Calculated properties

formula; space group; method; result
silver gallium telluride; I-42d; r2SCAN; "arithmetic mean of the Voigt and Reuss shear moduli 17.86 GPa; modulus of elasticity (Hill average) 47.47 GPa; single-crystal elastic constant C11 62.66 GPa; single-crystal elastic constant C12 37.87 GPa; single-crystal elastic constant C13 39.12 GPa; single-crystal elastic constant C33 58.67 GPa"
Cd3SSeTe; Imm2; PET-OMAD-S (machine-learned potential); "arithmetic mean of the Voigt and Reuss shear moduli 14.95 GPa; modulus of elasticity (Hill average) 40.75 GPa; Hill-averaged Poisson ratio 0.363; longitudinal sound velocity vl (polycrystalline) 3.544 km s⁻¹; polycrystalline shear wave velocity 1.645 km s⁻¹; θD^el 179.8 K"
La2Si3N4O3; P-421m; MACE-MPA-0 (machine-learned potential); "arithmetic mean of the Voigt and Reuss shear moduli 81.36 GPa; modulus of elasticity (Hill average) 208.4 GPa; single-crystal elastic constant C11 285.5 GPa; single-crystal elastic constant C12 110.4 GPa; single-crystal elastic constant C13 100.7 GPa; single-crystal elastic constant C33 236.2 GPa"
Mn3Pd3Si2Ge; P-6; MACE-MPA-0 (machine-learned potential); "arithmetic mean of the Voigt and Reuss shear moduli 54.20 GPa; modulus of elasticity (Hill average) 142.4 GPa; highest Γ-point phonon frequency of the simulation cell 338.7 cm⁻¹; Hill-averaged Poisson ratio 0.314; longitudinal sound velocity vl (polycrystalline) 5.045 km s⁻¹; polycrystalline shear wave velocity 2.626 km s⁻¹"
In5Sb3; I4/mmm; PET-OMAD-S (machine-learned potential); "arithmetic mean of the Voigt and Reuss shear moduli 9.51 GPa; modulus of elasticity (Hill average) 26.73 GPa; single-crystal elastic constant C11 52.40 GPa; single-crystal elastic constant C12 42.78 GPa; single-crystal elastic constant C13 39.19 GPa; single-crystal elastic constant C33 85.41 GPa"
LuInAl2O6 (lutetium indium aluminum oxide); R3; PBEsol; "arithmetic mean of the Voigt and Reuss shear moduli 100.0 GPa; modulus of elasticity (Hill average) 251.2 GPa; highest Γ-point phonon frequency of the simulation cell 706.4 cm⁻¹; excess enthalpy over a mechanical mixture of R3c InAlO3 and R3c LuAlO3 10.74 meV per atom; Hill-averaged Poisson ratio 0.256; longitudinal sound velocity vl (polycrystalline) 6.497 km s⁻¹"
In2PO5; P-1; PBE; "arithmetic mean of the Voigt and Reuss shear moduli 43.36 GPa; modulus of elasticity (Hill average) 110.3 GPa; Hill-averaged Poisson ratio 0.272; longitudinal sound velocity vl (polycrystalline) 5.074 km s⁻¹; polycrystalline shear wave velocity 2.838 km s⁻¹; θD^el 398.7 K"
Zn2GeSiN4; Pc; PET-OMAD-S (machine-learned potential); "arithmetic mean of the Voigt and Reuss shear moduli 102.9 GPa; modulus of elasticity (Hill average) 260.9 GPa"
MoSiC2; P63mc; PET-MAD-S 1.6 (machine-learned potential); "arithmetic mean of the Voigt and Reuss shear moduli 100.9 GPa; modulus of elasticity (Hill average) 261.6 GPa; single-crystal elastic constant C11 366.1 GPa; single-crystal elastic constant C12 133.6 GPa; single-crystal elastic constant C13 122.5 GPa; single-crystal elastic constant C33 434.6 GPa"
Na2LiCo3O6 (sodium lithium cobalt oxide); C2/m; PET-OMAD-S (machine-learned potential); "arithmetic mean of the Voigt and Reuss shear moduli 94.98 GPa; modulus of elasticity (Hill average) 233.0 GPa; Hill-averaged Poisson ratio 0.227; longitudinal sound velocity vl (polycrystalline) 7.279 km s⁻¹; polycrystalline shear wave velocity 4.327 km s⁻¹; θD^el 688.7 K"
Fe2SnSi (iron tin silicide); P-6m2; PET-OMat-S (machine-learned potential); "arithmetic mean of the Voigt and Reuss shear moduli 58.15 GPa; modulus of elasticity (Hill average) 151.9 GPa; single-crystal elastic constant C11 215.5 GPa; single-crystal elastic constant C12 121.7 GPa; single-crystal elastic constant C13 67.21 GPa; single-crystal elastic constant C33 236.9 GPa"
NiAgCu2; P-3m1; MACE-MPA-0 (machine-learned potential); "arithmetic mean of the Voigt and Reuss shear moduli 40.39 GPa; modulus of elasticity (Hill average) 108.7 GPa; single-crystal elastic constant C11 184.2 GPa; single-crystal elastic constant C12 108.6 GPa; single-crystal elastic constant C13 70.45 GPa; single-crystal elastic constant C33 195.2 GPa"
cubic K2LiAlF6; -; PBE; "arithmetic mean of the Voigt and Reuss shear moduli 22.61 GPa; modulus of elasticity (Hill average) 58.69 GPa; single-crystal elastic constant C11 60.72 GPa; single-crystal elastic constant C12 42.29 GPa; single-crystal elastic constant C44 40.56 GPa; Hill-averaged Poisson ratio 0.298"
BSb; F-43m; PET-OMAD-S (machine-learned potential); "arithmetic mean of the Voigt and Reuss shear moduli 70.69 GPa; modulus of elasticity (Hill average) 171.3 GPa; single-crystal elastic constant C11 167.6 GPa; single-crystal elastic constant C12 64.75 GPa; single-crystal elastic constant C44 87.47 GPa; Hill-averaged Poisson ratio 0.212"
SrYTiB2O7; R3; SevenNet-0 (machine-learned potential); "arithmetic mean of the Voigt and Reuss shear moduli 6.80 GPa; modulus of elasticity (Hill average) 19.70 GPa; highest Γ-point phonon frequency of the simulation cell 1164 cm⁻¹; Hill-averaged Poisson ratio 0.448"
Pt2AgCu3; Amm2; PET-OMAD-S (machine-learned potential); "arithmetic mean of the Voigt and Reuss shear moduli 52.77 GPa; modulus of elasticity (Hill average) 143.8 GPa; Hill-averaged Poisson ratio 0.362; longitudinal sound velocity vl (polycrystalline) 4.163 km s⁻¹; polycrystalline shear wave velocity 1.935 km s⁻¹; θD^el 272.3 K"
gallane; Fd-3m; PBE; "arithmetic mean of the Voigt and Reuss shear moduli 28.70 GPa; modulus of elasticity (Hill average) 66.47 GPa; single-crystal elastic constant C11 63.67 GPa; single-crystal elastic constant C12 16.76 GPa; single-crystal elastic constant C44 32.84 GPa"
NbSi3C4; P3m1; MACE-MPA-0 (machine-learned potential); "arithmetic mean of the Voigt and Reuss shear moduli 92.58 GPa; modulus of elasticity (Hill average) 235.3 GPa; single-crystal elastic constant C11 321.5 GPa; single-crystal elastic constant C12 110.7 GPa; single-crystal elastic constant C13 88.51 GPa; single-crystal elastic constant C33 321.6 GPa"
CaCdZn intermetallic; Ima2; PET-MAD-S 1.6 (machine-learned potential); "arithmetic mean of the Voigt and Reuss shear moduli 19.13 GPa; modulus of elasticity (Hill average) 49.91 GPa"
Mn2Fe3 intermetallic; Immm; MEAM (force field); "arithmetic mean of the Voigt and Reuss shear moduli 44.39 GPa; modulus of elasticity (Hill average) 121.2 GPa"
Zn4Hg4S4TeSe3; P3m1; MACE-MPA-0 (machine-learned potential); "arithmetic mean of the Voigt and Reuss shear moduli 18.02 GPa; modulus of elasticity (Hill average) 48.21 GPa; single-crystal elastic constant C11 71.39 GPa; single-crystal elastic constant C12 37.89 GPa; single-crystal elastic constant C13 32.20 GPa; single-crystal elastic constant C33 102.0 GPa"
CsK3F4 (cesium potassium fluoride); Pm-3m; PBEsol; "arithmetic mean of the Voigt and Reuss shear moduli 14.71 GPa; modulus of elasticity (Hill average) 37.88 GPa; highest Γ-point phonon frequency of the simulation cell 237.5 cm⁻¹; excess enthalpy over a mechanical mixture of Fm-3m CsF and Fm-3m KF 46.11 meV per atom; Hill-averaged Poisson ratio 0.287; longitudinal sound velocity vl (polycrystalline) 3.928 km s⁻¹"
In2AlAs2Sb; P3m1; MACE-MPA-0 (machine-learned potential); "arithmetic mean of the Voigt and Reuss shear moduli 21.51 GPa; modulus of elasticity (Hill average) 56.44 GPa; single-crystal elastic constant C11 85.22 GPa; single-crystal elastic constant C12 35.38 GPa; single-crystal elastic constant C13 29.69 GPa; single-crystal elastic constant C33 89.73 GPa"
In3AlGaAs5 (indium aluminum gallium arsenide); Cm; PBEsol; "arithmetic mean of the Voigt and Reuss shear moduli 31.50 GPa; modulus of elasticity (Hill average) 80.60 GPa; highest Γ-point phonon frequency of the simulation cell 339.1 cm⁻¹; excess enthalpy over a mechanical mixture of Imm2 In3Ga2As5 and Imm2 In3Al2As5 0.416 meV per atom; Hill-averaged Poisson ratio 0.280; estimated Vickers hardness (empirical correlation) 4.756 GPa"